Calculated properties

| formula | symmetry | system | functional | remark | result |
|---|---|---|---|---|---|
| Mo4S7Se | Cm | +1.6% equibiaxial strain in (100), other strain components zero | r2SCAN+D3(BJ) | - | strain energy E_s 7.615 meV/atom; ⟨σ_∥⟩ (tension positive) 4.301 GPa |
| t-Te | - | -2.25% uniaxial deformation along [11-20] | PET-OMAD-S (machine-learned potential) | - | strain energy E_s 1.607 meV/atom; σ_uniaxial (tensile > 0) -0.579 GPa |
| In2Sc3N5 | I4/mmm | +3% equibiaxial strain in (001), other strain components zero | DFT (PBEsol) | - | strain energy E_s 27.30 meV/atom; ⟨σ_∥⟩ (tension positive) 11.69 GPa |
| Ga2PSb | P-4m2 | +1% biaxial strain in the (001) plane | DFT (PBEsol) | - | strain energy E_s 1.587 meV/atom; ⟨σ_∥⟩ (tension positive) 1.045 GPa |
| α-Ti | P63/mmc | +0.8% biaxial strain in the (0001) plane | PET-MAD-S 1.6 (machine-learned potential) | - | strain energy E_s 1.425 meV/atom; ⟨σ_∥⟩ (tension positive) 1.633 GPa |
| Cd2SSe | P-4m2 | biaxially strained by +1.5% in the (001) plane | Stillinger-Weber (force field) | - | strain energy E_s 3.762 meV/atom; ⟨σ_∥⟩ (tension positive) 1.500 GPa |
| AgKBr2 | P-3m1 | biaxially strained by -0.75% in the (0001) plane | DFT-LDA | - | strain energy E_s 0.478 meV/atom; ⟨σ_∥⟩ (tension positive) -0.382 GPa |
| cubic ZrBaO3 | - | biaxially strained by -3% in the (001) plane | RPBE | - | strain energy E_s 29.17 meV/atom; ⟨σ_∥⟩ (tension positive) -10.60 GPa |
| Bi2Te3 | R-3m | biaxially strained by -0.75% in the (0001) plane | PET-OMAD-S+D3(BJ) (machine-learned potential) | - | strain energy E_s 0.486 meV/atom; ⟨σ_∥⟩ (tension positive) -0.355 GPa |
| w-BN | - | biaxially strained by -3% in the (10-10) plane | PET-OMAD-S (machine-learned potential) | - | strain energy E_s 34.49 meV/atom; ⟨σ_∥⟩ (tension positive) -33.24 GPa |
| Sn8AuNi | C222 | biaxially strained by +2% in the (001) plane | DFT (PBE) | doubtful | strain energy E_s 5.874 meV/atom |
| Tl2Ga2SbBi3 | Pm | -3.6% equibiaxial strain in (001), other strain components zero | PET-OMat-S (machine-learned potential) | - | strain energy E_s 15.35 meV/atom; ⟨σ_∥⟩ (tension positive) -2.427 GPa |
| Cs2LiIrC6N6 | Fm-3m | +2.4% biaxial strain in the (001) plane | MACE-MPA-0 (machine-learned potential) | - | strain energy E_s 4.248 meV/atom; ⟨σ_∥⟩ (tension positive) 1.210 GPa |
| ZnMgO2 | P4/mmm | -1.6% uniaxial deformation along [110] | DFT (PBE) | - | strain energy E_s 1.492 meV/atom; σ_uniaxial (tensile > 0) -2.953 GPa |
| CdHgIn2Al2O8 | Pm | -2.4% biaxial strain in the (001) plane | AM05 | - | strain energy E_s 10.34 meV/atom; ⟨σ_∥⟩ (tension positive) -5.715 GPa |
| PdPtTi2Si2 | Pmn21 | +2.4% uniaxial deformation along [001] | r2SCAN meta-GGA | - | strain energy E_s 6.837 meV/atom; σ_uniaxial (tensile > 0) 6.169 GPa |
| MnCaN2 | P63/mmc | biaxially strained by +1% in the (11-20) plane | PET-OMat-S (machine-learned potential) | - | strain energy E_s 2.856 meV/atom; ⟨σ_∥⟩ (tension positive) 4.143 GPa |
| beta-Sn | I41/amd | biaxially strained by -3% in the (001) plane | CHGNet 0.3.0 (machine-learned potential) | - | strain energy E_s 3.389 meV/atom; ⟨σ_∥⟩ (tension positive) -0.496 GPa |
| Al3GaO6 | R3 | shear strain of +2.25% between the [1-100] and [11-20] directions | r2SCAN meta-GGA | doubtful: it includes the strain energy of another functional's geometry | strain energy E_s 1.966 meV/atom |
| WHfO5 | Pm | biaxially strained by +2% in the (001) plane | PET-OMAD-S (machine-learned potential) | - | strain energy E_s 10.18 meV/atom; ⟨σ_∥⟩ (tension positive) 5.703 GPa |
| Se | P3121 | -1% uniaxial deformation along [11-20] | DFT-LDA | - | strain energy E_s 0.299 meV/atom; σ_uniaxial (tensile > 0) -0.353 GPa |
| Ba2ZrPbO6 | I4/m | +0.8% biaxial strain in the (001) plane | r2SCAN meta-GGA | - | strain energy E_s 1.414 meV/atom; ⟨σ_∥⟩ (tension positive) 2.118 GPa |
| NbNaO3 | R3m | biaxially strained by -1.5% in the (0001) plane | DFT (PBE) | - | strain energy E_s 4.753 meV/atom; ⟨σ_∥⟩ (tension positive) -4.002 GPa |
| GaSe | - | 2D form, +1% equibiaxial in-plane strain | DFT (PBEsol) | - | strain energy E_s 1.467 meV/atom; mean in-plane 2D stress (positive = tensile) 0.900 N/m |
| gray As | - | +1.2% uniaxial deformation along [1-100] | DFT-LDA | - | strain energy E_s 1.104 meV/atom; σ_uniaxial (tensile > 0) 1.414 GPa |
| W2SrBaO8 | I-4 | +2.25% equibiaxial strain in (001), other strain components zero | DFT (PBEsol) | - | strain energy E_s 6.302 meV/atom; ⟨σ_∥⟩ (tension positive) 3.276 GPa |
| In2BSbAs2 | Imm2 | biaxially strained by -2.25% in the (001) plane | DFT-LDA | - | strain energy E_s 8.694 meV/atom; ⟨σ_∥⟩ (tension positive) -2.653 GPa |
| SnK2GeCl6 | Pm | biaxially strained by -0.75% in the (100) plane | DFT (PBEsol) | - | strain energy E_s 0.295 meV/atom; ⟨σ_∥⟩ (tension positive) -0.132 GPa |
| In5PAs4 | I-4m2 | biaxially strained by +4.5% in the (001) plane | DFT (PBE) | - | strain energy E_s 23.54 meV/atom; ⟨σ_∥⟩ (tension positive) 2.786 GPa |
| Ge2Sb2Se2Te3 | Cm | biaxially strained by -0.75% in the (100) plane | DFT (PBEsol) | - | strain energy E_s 1.257 meV/atom; ⟨σ_∥⟩ (tension positive) -0.877 GPa |
| Ni4CoSi10 | I4/m | +2% equibiaxial strain in (001), other strain components zero | GFN1-xTB (tight binding) | - | strain energy E_s 4.940 meV/atom; ⟨σ_∥⟩ (tension positive) 2.243 GPa |
| LiNa4Br5 | I4/mmm | uniaxially strained by +1% along [001], zero transverse strain | DFT (PBE) | - | strain energy E_s 0.309 meV/atom; σ_uniaxial (tensile > 0) 0.368 GPa |